First-principles data

formula & symmetry & functional & result \\
\hline
In4CuTi5 & P4/mmm & r2SCAN & field gradient Vzz (Cu) -2.95 ×10²¹ V/m²; field gradient's asymmetry (Cu) 0.00; quadrupole coupling size (Cu) 15.7 MHz; highest NQR line (Cu) 7.84 MHz \\
Mn2Ag5Cl12 & C2/m & r2SCAN+U & field gradient Vzz (Mn) 2.75 ×10²¹ V/m²; field gradient's asymmetry (Mn) 0.06; quadrupole coupling size (Mn) 22.0 MHz; highest NQR line (Mn) 6.59 MHz \\
BiF4 & I41/amd & r2SCAN & field gradient Vzz (Bi) 17.0 ×10²¹ V/m²; field gradient's asymmetry (Bi) 0.00; quadrupole coupling size (Bi) 173 MHz; highest NQR line (Bi) 28.9 MHz; field gradient Vzz (F) 14.9 ×10²¹ V/m²; field gradient's asymmetry (F) 0.18 \\
Pd8Ti2Mg & C2/m & r2SCAN & field gradient Vzz (Mg) -0.74 ×10²¹ V/m²; field gradient's asymmetry (Mg) 0.42; quadrupole coupling size (Mg) 3.56 MHz; highest NQR line (Mg) 1.04 MHz; field gradient Vzz (Ti) -0.86 ×10²¹ V/m²; field gradient's asymmetry (Ti) 0.27 \\
Cs2Li2BaI6 & C2/m & r2SCAN+rVV10 & field gradient Vzz (Cs) -2.54 ×10²¹ V/m²; field gradient's asymmetry (Cs) 0.45; quadrupole coupling size (Cs) 0.210 MHz; highest NQR line (Cs) 0.044 MHz; field gradient Vzz (Li) 0.21 ×10²¹ V/m²; field gradient's asymmetry (Li) 0.09 \\
SnHgAg2Te4 & I-42m & r2SCAN+rVV10 & field gradient Vzz (Ag) -1.59 ×10²¹ V/m²; field gradient's asymmetry (Ag) 0.00; field gradient Vzz (Sn) 0.11 ×10²¹ V/m²; field gradient's asymmetry (Sn) 0.00; field gradient Vzz (Te) 39.6 ×10²¹ V/m²; field gradient's asymmetry (Te) 0.72 \\
CoBaCsF6 & Imma & r2SCAN+U & field gradient Vzz (Cs) -9.32 ×10²¹ V/m²; field gradient's asymmetry (Cs) 0.90; quadrupole coupling size (Cs) 0.773 MHz; highest NQR line (Cs) 0.151 MHz; field gradient Vzz (Ba) -10.0 ×10²¹ V/m²; field gradient's asymmetry (Ba) 0.80 \\
NbFe4In & F-43m & r2SCAN & field gradient Vzz (Nb) 0.00 ×10²¹ V/m²; field gradient Vzz (Fe) -9.42 ×10²¹ V/m²; field gradient's asymmetry (Fe) 0.00; field gradient Vzz (In) 0.00 ×10²¹ V/m² \\
BiSeO3Cl & Pnma & r2SCAN & field gradient Vzz (Cl) -5.48 ×10²¹ V/m²; field gradient's asymmetry (Cl) 0.74; quadrupole coupling size (Cl) 10.8 MHz; highest NQR line (Cl) 5.89 MHz \\
La3CuGa3 & C2/m & r2SCAN & field gradient Vzz (Cu) 5.33 ×10²¹ V/m²; field gradient's asymmetry (Cu) 0.26; quadrupole coupling size (Cu) 28.4 MHz; highest NQR line (Cu) 14.4 MHz \\
Ti2NbGa2 & P4/mbm & r2SCAN & field gradient Vzz (Ti) -1.70 ×10²¹ V/m²; field gradient's asymmetry (Ti) 0.30; quadrupole coupling size (Ti) 10.1 MHz; highest NQR line (Ti) 2.15 MHz; field gradient Vzz (Nb) 4.60 ×10²¹ V/m²; field gradient's asymmetry (Nb) 0.00 \\
GaAgV & P21/m & r2SCAN & field gradient Vzz (Ga) -5.25 ×10²¹ V/m²; field gradient's asymmetry (Ga) 0.80; quadrupole coupling size (Ga) 21.7 MHz; highest NQR line (Ga) 12.0 MHz \\
Ga3Pt4La2P & P-4m2 & r2SCAN & field gradient Vzz (La) -3.87 ×10²¹ V/m²; field gradient's asymmetry (La) 0.39; quadrupole coupling size (La) 19.3 MHz; highest NQR line (La) 4.06 MHz; field gradient Vzz (P) -2.52 ×10²¹ V/m²; field gradient's asymmetry (P) 0.00 \\
YRuIrGe2 & I-4m2 & r2SCAN & field gradient Vzz (Y) -6.56 ×10²¹ V/m²; field gradient's asymmetry (Y) 0.00; field gradient Vzz (Ge) 4.58 ×10²¹ V/m²; field gradient's asymmetry (Ge) 0.50; quadrupole coupling size (Ge) 21.7 MHz; highest NQR line (Ge) 3.54 MHz \\
NiHf2Sb & P21/m & r2SCAN & field gradient Vzz (Ni) -4.43 ×10²¹ V/m²; field gradient's asymmetry (Ni) 0.09; quadrupole coupling size (Ni) 17.4 MHz; highest NQR line (Ni) 8.70 MHz; field gradient Vzz (Sb) -1.27 ×10²¹ V/m²; field gradient's asymmetry (Sb) 0.11 \\
ZnLi2SiSe4 & I-4 & r2SCAN & field gradient Vzz (Zn) 0.00 ×10²¹ V/m²; field gradient Vzz (Si) 0.22 ×10²¹ V/m²; field gradient's asymmetry (Si) 0.00; field gradient Vzz (Se) 27.4 ×10²¹ V/m²; field gradient's asymmetry (Se) 0.60 \\
PdHgCl6 & P-31c & r2SCAN+rVV10 & field gradient Vzz (Cl) 24.3 ×10²¹ V/m²; field gradient's asymmetry (Cl) 0.60; quadrupole coupling size (Cl) 48.1 MHz; highest NQR line (Cl) 25.4 MHz \\
Sr6PN2F3 & C2/m & r2SCAN & field gradient Vzz (P) 3.76 ×10²¹ V/m²; field gradient's asymmetry (P) 0.05; field gradient Vzz (N) 0.95 ×10²¹ V/m²; field gradient's asymmetry (N) 0.40; quadrupole coupling size (N) 0.468 MHz; highest NQR line (N) 0.397 MHz \\
VFe2S3 & P21/m & r2SCAN+rVV10 & field gradient Vzz (V) 1.35 ×10²¹ V/m²; field gradient's asymmetry (V) 0.38; quadrupole coupling size (V) 1.70 MHz; highest NQR line (V) 0.359 MHz \\
Co3TeO8 & P1 & r2SCAN+U & field gradient Vzz (Te) -2.70 ×10²¹ V/m²; field gradient's asymmetry (Te) 0.23 \\
HfTi2Ni4Sb4 & I-42m & r2SCAN & field gradient Vzz (Hf) -2.46 ×10²¹ V/m²; field gradient's asymmetry (Hf) 0.00; quadrupole coupling size (Hf) 200 MHz; highest NQR line (Hf) 42.9 MHz; field gradient Vzz (Ti) 0.20 ×10²¹ V/m²; field gradient's asymmetry (Ti) 0.00 \\
Al4Mo2Er & I4/mmm & r2SCAN & field gradient Vzz (Mo) -11.5 ×10²¹ V/m²; field gradient's asymmetry (Mo) 0.00; quadrupole coupling size (Mo) 6.09 MHz; highest NQR line (Mo) 1.83 MHz; field gradient Vzz (Al) -3.00 ×10²¹ V/m²; field gradient's asymmetry (Al) 0.26 \\
NiP2O6 & C2/c & r2SCAN+U & field gradient Vzz (Ni) -0.53 ×10²¹ V/m²; field gradient's asymmetry (Ni) 0.46; quadrupole coupling size (Ni) 2.07 MHz; highest NQR line (Ni) 1.07 MHz; field gradient Vzz (P) -7.52 ×10²¹ V/m²; field gradient's asymmetry (P) 0.28 \\
In2WO6 & P212121 & r2SCAN & field gradient Vzz (W) 7.61 ×10²¹ V/m²; field gradient's asymmetry (W) 0.66 \\